First-principles data

Crystal & Space group & Theory & Remark & Maximum local magnetic moment [Bohr magnetons] & Saturation magnetization [T] & FM stabilisation energy against the most favourable competing order [meV per magnetic atom] \\
\hline
MnCl & R-3m & r²SCAN+U+rVV10 & - & 4.37 & 0.00 & -309 \\
CaCrF$_7$ & Imma & r²SCAN+U & the magnetic order is undecided & 0.86 & 0.08 & 0.0 \\